Simulation summary

Crystal	Space group	System	Method	Remark	Result
a-Ga<sub>2</sub>O<sub>3</sub>	-	O atom (neighbours Ga at 1.81 Å (which has 4 O), Ga at 1.91 Å (6 O), Ga at 1.95 Å (5 O)), pristine, quenched model 5, 1 eV broadening, energies calibrated against the measured ZnO peak	LAK with a full core hole on r²SCAN geometries	not checked against measurements; a learned potential made the glass	O K-edge absorption intensity at the top of peak 1 of 3 (as a cross section) 1.04 Mb; X-ray absorption cross-section σ at the 2nd of 3 O K-edge peaks 0.82 Mb; σ<sub>peak</sub> (O K-edge XAS, peak 3 of 3) 0.71 Mb
α-cristobalite SiO<sub>2</sub>(101) surface with 4.9 single silanol groups per nm²	-	band of the bend of OH bonded to Si (mixed with the Si-O stretch of OH bonded to Si; motion of the slab's own bonds; the higher in wavenumber of 2 such; one mode per cell) at the reacting site before the step O-HfCl3* + O → O-HfOCl2* + Cl (earlier: HfCl4 binds at O-H and loses Cl as HCl), in-plane cell area of 1.6 nm²	rev-vdW-DF2	not checked against measurements	per-cell infrared absorption intensity for light polarized normal to the surface 10 km/mol
monoclinic hafnium(IV) oxide	-	Lu-for-Hf substitution next to a W-for-Hf substitution (Lu<sub>Hf</sub>–W<sub>Hf</sub>), charge 0, spin 1/2, about C1 symmetry, nucleus: O with 1 W at 1.92 Å, 1 Hf at 2.10 Å and 1 Lu at 2.32 Å, 1.92 Å from the atom with the most spin	HSE06	-	¹⁷O HFC principal value A<sub>ii</sub> (lowest in magnitude) 6.42 MHz; intermediate-magnitude principal value of the ¹⁷O hyperfine tensor 8.85 MHz; ¹⁷O principal hyperfine coupling constant (largest in magnitude) -13.8 MHz; core correction A<sub>1c</sub> to the ¹⁷O Fermi-contact hyperfine coupling 3.26 MHz
SiI<sub>2</sub>N(CH<sub>3</sub>)<sub>2</sub> adsorbed on the Si-terminated HfSi(210) surface (b < c < a)	-	-	optB88-vdW//rev-vdW-DF2	the same calculation in rev-vdW-DF2 missed its lab check; some starts fell apart, so it may be short-lived	E<sub>form</sub> relative to CH<sub>4</sub>, NH<sub>3</sub>, SiH<sub>4</sub>, HI and H<sub>2</sub> gases -2.61 eV
a-InGaZnO (In:Ga:Zn = 1:4:1)	-	Ga atom (bonded to 4 O; 2.60 Å from the defect) at interstitial H (charge -1; as a hydroxyl; nearest metals Ga at 2.3 Å, Zn at 2.6 Å, Ga at 2.6 Å, In at 2.8 Å and Zn at 2.9 Å)	r2SCAN	not checked against measurements; a learned potential made the glass; metals trap two of the electrons, and in HSE06 such forms are almost never as stable as charge +1; includes a lasting rearrangement of the glass; without the cell's charged background, about 0.2 eV higher per unit of positive charge; with the core hole its sign may differ	ΔE<sub>B</sub>(Ga 1s, initial state) with respect to the pristine-film Ga average 0.19 eV; Ga 1s binding energy shift in the initial-state approximation, relative to the same atom without the defect 0.02 eV
wurtzite gallium mononitride	#186	Cd-for-Ga substitution next to a Mn-for-Ga substitution (Cd<sub>Ga</sub>–Mn<sub>Ga</sub>), charge +1, spin 1, about Cs symmetry, nucleus: N with 1 Mn at 1.74 Å, 2 Ga at 2.01 Å and 1 Cd at 2.28 Å, 1.74 Å from the atom with the most spin	HSE06	-	p-projected spin magnetization within the atom's PAW sphere -0.058 electrons
silicon (100) surface in the 2×1 reconstruction with one hydrogen atom at each end of every dimer	-	etch step (*Si)2(*SiH)SiH + HCl(g) → (*Si)2SiHCl + *SiH2 (HCl breaking the Si-Si dimer bond; biaxially strained by +2%), simulation cell of 1.23 nm²	HSE06-D3(BJ)//r²SCAN+rVV10 with a ωB97M-V cluster correction	not checked against measurements	energy of adsorption before reaction (negative = favourable) -0.21 eV
cubic diamond (carbon)	-	substitutional Co impurity (Co<sub>C</sub>), charge -1, spin 1, about C3v symmetry, nucleus: C with 4 C at 1.51 to 1.55 Å, 2.6 Å from the atom with the most spin, mean of 3 alike	HSE06	-	smallest-magnitude principal component of the carbon-13 HFC tensor 4.51 MHz; ¹³C hyperfine principal value A<sub>2</sub> (intermediate in magnitude) 4.99 MHz; largest-magnitude principal value of the ¹³C hyperfine tensor 7.71 MHz; part of the ¹³C hyperfine constant a<sub>iso</sub> due to core-electron spin polarization -0.61 MHz
Ge segregating to the (21-31) twin boundary of hexagonal close-packed Ru	-	areal solute density 1/0.93 nm⁻²	r2SCAN	not checked against measurements; the host has moments that may be an artifact	solute energy at the most stable free-surface site on either side of the fracture, relative to substitutional solution in bulk Ru (negative = segregates) -2.50 eV
h-BN	P63/mmc	B on N's site next to Mg on B's site, at the measured lattice, charge 0, spin 1/2, about C1 symmetry, nucleus: N with 3 B at 1.44 to 1.45 Å, 3.15 Å from the atom with the most spin, mean of 2 alike	r²SCAN on HSE06 geometries	in a test radical the isotropic part was over 25% off the all-electron value	isotropic hyperfine parameter A<sub>iso</sub> of ¹⁴N 4.23 MHz; axial part b of the ¹⁴N hyperfine interaction (A∥ = a<sub>iso</sub> + 2b) 1.29 MHz
gaseous WMe5	-	name: pentamethyltungsten	CCSD(T)//ωB97X-D3(BJ)	not checked against measurements	vertical ionization energy 6.72 eV; adiabatic ionization energy (AIE) 6.62 eV; E(neutral) − E(anion) with both at the neutral equilibrium geometry 0.17 eV; adiabatic electron affinity (AEA) 0.97 eV; VDE of the anion 1.70 eV
α-aluminum(III) oxide	-	Ca-for-Al substitution next to a Cl-for-O substitution (Ca<sub>Al</sub>–Cl<sub>O</sub>), charge +2, spin 1, about C1 symmetry, nucleus: Cl with 3 Al at 2.14 to 2.25 Å and 1 Ca at 2.50 Å, part of the defect, 6.03 Å from the atom with the most spin	DD-PBE0 on HSE06 geometries	the isotropic part lacks core polarization	³⁵Cl isotropic HFCC 0.72 MHz; anisotropic ³⁵Cl hyperfine parameter b (A∥ = a + 2b) 0.74 MHz